According to DFT (r2SCAN), 4H-SiC (P63mc) with Pb on 2.78% of the C sites (1.3×10²¹ cm⁻³) (periodic array of neutral dopants, site beside 4 Si (hexagonal), at the undoped r2SCAN lattice, site symmetry 3m, no spin-orbit coupling) (remark: not checked against measurements; another form is close in energy, and other methods may prefer it) has a calculated Ē(Pb p, gap) − EV of 1.07 eV, a calculated lead p gap-level bottom, from the VBM of 0.50 eV, a calculated top of the Pb p impurity level in the band gap, relative to the valence band maximum of 1.76 eV, an occupancy f of the Pb-p gap level of 100 % and a fraction of the Pb p level in the band gap residing on Pb of 32 %.